formula	symmetry	system	functional	remark	result	observed
orthorhombic BiSc3Se2	Immm	on the lattice of Sc3BiTe2	r2SCAN	-	mean NN distance 2.893 Å; ⟨d⟩ from the Se site to its 6 NNs 2.931 Å	-
trigonal AlBi2In5P4	P3m1	on the lattice of In5AlP4Sb2	r2SCAN	-	mean NN distance 2.566 Å; ⟨d⟩ from the Bi site to its 4 NNs 2.796 Å	-
trigonal Se2Te4V3	P3m1	on the lattice of Mo3Se2Te4	r2SCAN+D3(BJ)	-	mean NN distance 2.625 Å; ⟨d⟩ from the V site to its 6 NNs 2.625 Å	-
Cu2ZnSnS4	Ama2	+2.4% uniaxial strain along [100], other dimensions held	r2SCAN	-	mean NN distance 2.318 Å; min. S–1NN distance 2.247 Å; maximum first-shell bond length around sulfur 2.536 Å	-
Zr2NbReS8	Imm2	+1.5% uniaxial strain along [001], other dimensions held	r2SCAN+D3(BJ)	-	mean NN distance 2.474 Å; min. Nb–1NN distance 2.504 Å; maximum first-shell bond length around niobium 2.513 Å	-
orthorhombic GeRu5	Cmmm	on the lattice of Ni5Ge	PBEsol	-	mean NN distance 2.440 Å; ⟨d⟩ from the Ru site to its 12 NNs 2.475 Å	-
monoclinic In3S4	C2/m	on the lattice of Bi3S4	r2SCAN+rVV10	-	mean NN distance 2.674 Å; ⟨d⟩ from the In site to its 6 NNs 2.819 Å	-
rock-salt ytterbium monoarsenide	-	-	PBEsol	doubtful	mean NN distance 2.821 Å; unit-cell parameter a 5.642 Å; ⟨d⟩ from the Yb site to its 6 NNs 2.821 Å	a = 5.698 Å (NaCl type)
Li5HF4	R-3m	+4.5% biaxial strain in the (0001) plane, other dimensions held	HSE06	-	mean NN distance 2.063 Å; min. Li–1NN distance 2.058 Å; maximum first-shell bond length around lithium 2.087 Å	-
tetragonal Hf2Ru	I4/mmm	on the lattice of Nb2Ru	r2SCAN	-	mean NN distance 2.716 Å; ⟨d⟩ from the Hf site to its 14 NNs 2.976 Å	-
orthorhombic Fe3Ni7PdPt	Pmmm	+1.8% shear strain between [010] and [001]	r2SCAN	-	mean NN distance 2.480 Å; min. Pd–1NN distance 2.594 Å; maximum first-shell bond length around palladium 2.686 Å	-
orthorhombic AuCaO2	Cmmm	on the lattice of SrAuO2	r2SCAN	doubtful: two programs disagree under PBEsol	mean NN distance 2.203 Å	-
Ti3VC2P2	P-3m1	+3.6% uniaxial strain along [0001], other dimensions held	r2SCAN	-	mean NN distance 2.243 Å; min. V–1NN distance 2.129 Å; maximum first-shell bond length around vanadium 2.129 Å	-
trigonal AlGaN3Sc	P3m1	+1.8% shear strain between [0001] and [11-20]	PBEsol	-	mean NN distance 2.091 Å; min. Sc–1NN distance 2.170 Å; maximum first-shell bond length around scandium 2.196 Å	-
Sn2SeTe	-	sheet	PBEsol	-	mean NN distance 2.791 Å; height difference Δz between the highest and lowest atoms 2.916 Å; unit-cell parameter a 4.341 Å; unit-cell parameter b 4.423 Å; first-shell ⟨d⟩ at the Sn site 2.846 Å	-
cubic C2GeN4	Pn-3m	on the lattice of SiC2N4	HSE06	-	mean NN distance 1.250 Å; ⟨d⟩ from the Ge site to its 4 NNs 1.698 Å	-
orthorhombic La2Mn2O5	Pbam	+4.5% shear strain between [001] and [010]	r2SCAN	-	mean NN distance 2.078 Å; min. O–1NN distance 1.960 Å; maximum first-shell bond length around oxygen 2.003 Å	-
HoSCl	Pmmn	+1.5% uniaxial strain along [001], other dimensions held	rev-vdW-DF2	-	mean NN distance 2.672 Å; min. Ho–1NN distance 2.656 Å; maximum first-shell bond length around holmium 2.741 Å	-
Ag5Cu4Ge2Sb	P3m1	on the lattice of Ni5Cu4Ge2Sb	PBEsol	-	mean NN distance 2.403 Å; first-shell ⟨d⟩ at the Ag site 2.670 Å	-
cubic Li7Pt	Fm-3m	on the lattice of PtAg7	r2SCAN	-	mean NN distance 2.882 Å; ⟨d⟩ from the Li site to its 12 NNs 2.882 Å	-
orthorhombic MnPtRhTa	Pmmm	spins 120° spiral	PBEsol	-	mean NN distance 2.695 Å	-
Hf2VRu	P4/mmm	on the lattice of Hf2TaRu	r2SCAN	-	mean NN distance 2.857 Å; ⟨d⟩ from the V site to its 14 NNs 3.111 Å	-
CeAuOS	Cmme	+5.4% shear strain between [010] and [001]	PBEsol	-	mean NN distance 2.372 Å; min. Au–1NN distance 2.421 Å; maximum first-shell bond length around gold 2.421 Å	-
Ba7Y3O2	Cmmm	on the lattice of Ba7In3O2	PBEsol	-	mean NN distance 2.870 Å; ⟨d⟩ from the Y site to its 12 NNs 3.773 Å	-